At the r2SCAN, for its lowest face level, Pt2Al in Pmma shows a surface formation energy per unit area of 1.75 J/m^2 and a Φ of 5.17 eV.
According to r2SCAN, for its lowest face, CaBi2Ta2O9 in Cmc21 has a surface formation energy per unit area of 0.84 J/m^2.
According to r2SCAN, for its lowest face, monoclinic BaSeF in C2/m, No. 12 has a surface formation energy per unit area of 0.35 J/m^2 and an ionization potential of the surface of 4.34 eV.